Computed values

Q: What does r²SCAN give for InGa2Al3As4Sb2 (space group Cm) (+3% uniaxial strain along [100])?
A: The maximum distance from Sb to its first-shell neighbors is 2.801 Å and the avg. transverse strain ε_T is -0.737 %.